DFT results

Within DFT (r2SCAN), Y2Pd3CuGe4 (space group P-4m2) is found to have a Re ε_r at 633 nm wavelength of -6.7 and an imaginary relative permittivity (2nk) at 633 nm of 11.
CaAg2Si2 (space group P4/nmm) was studied in DFT (r2SCAN), where its Re ε_r at 633 nm wavelength equals -9.2 and its imaginary relative permittivity (2nk) at 633 nm equals 8.6.